First-principles data

Within r²SCAN+rVV10, Y₆OsCl₁₀ (space group P1̄, No. 2) is found to have a magnetic moment of 0.00 μB/atom.
Within vdW-DF3-opt2, Y₂C electride (space group R3̄m, No. 166) is found to have a magnetic moment of 0.11 μB/atom.
AcAlIrO6 (space group P312) was studied in r²SCAN, where its magnetic moment equals 0.00 μB/atom.
Ba₈As₃P₂ (space group P2/m, No. 10) was studied in r²SCAN+rVV10, where its magnetic moment equals 0.00 μB/atom.
Within r²SCAN, Ce₂CdO₂Se₂ (space group P4₂/nmc, No. 137) is found to have a magnetic moment of 0.29 μB/atom.
Within r²SCAN, La₂AgSi₂ (space group C2/m, No. 12) is found to have a magnetic moment of 0.00 μB/atom.
RbFe₂AuBr₈ (space group P1̄, No. 2) was studied in r²SCAN+U+rVV10, where its magnetic moment equals 0.00 μB/atom.
BiCrS2 (space group P2/c) was studied in r²SCAN, where its magnetic moment equals 0.00 μB/atom.
monazite CePO₄ was studied in SCAN (remark: in its own antiferromagnetic order), where its magnetic moment equals 0.00 μB/atom.
Within r²SCAN+U+rVV10, TlPbMnCl₆ (space group P1, No. 1) is found to have a magnetic moment of 0.44 μB/atom.
Ba₆RhO₂ (space group P1̄, No. 2) was studied in r²SCAN+rVV10, where its magnetic moment equals 0.00 μB/atom.
La₄SnSb (space group C2/c, No. 15) was studied in r²SCAN, where its magnetic moment equals 0.00 μB/atom.
Within r²SCAN, Sr₂Ca₃Mg₂ (space group Cmmm, No. 65) is found to have a magnetic moment of 0.00 μB/atom.
Within r²SCAN+rVV10, Sr₂NpS₄ (space group Pbam, No. 55) is found to have a magnetic moment of 0.00 μB/atom.
Within r²SCAN+rVV10, PuSnBr5 (space group P-1) is found to have a magnetic moment of 0.71 μB/atom.
MnZr6I12 (space group R-3) was studied in r²SCAN+rVV10, where its magnetic moment equals 0.00 μB/atom.
La₆RuCl₁₁ (space group C2/m, No. 12) was studied in r²SCAN+rVV10, where its magnetic moment equals 0.00 μB/atom.
Within r²SCAN+rVV10, Rb₈I₃Cl₄ (space group C2/m, No. 12) is found to have a magnetic moment of 0.00 μB/atom.
Ba₂Rh₂Zn (space group R3̄m, No. 166) was studied in r²SCAN+rVV10, where its magnetic moment equals 0.00 μB/atom.
Sc₈CoCu₂ (space group P1̄, No. 2) was studied in r²SCAN, where its magnetic moment equals 0.00 μB/atom.
Sr₅Ca₇ (space group Pmm2, No. 25) was studied in r²SCAN, where its magnetic moment equals 0.00 μB/atom.
Sr₂MgGa₂ (space group P4/mbm, No. 127) was studied in r²SCAN, where its magnetic moment equals 0.03 μB/atom.
Within r²SCAN+U, Y₂CoFeO₆ (space group C2/m, No. 12) is found to have a magnetic moment of 0.50 μB/atom.
Within r²SCAN, RbBaFeH₆ (space group F4̄3m, No. 216) is found to have a magnetic moment of 0.11 μB/atom.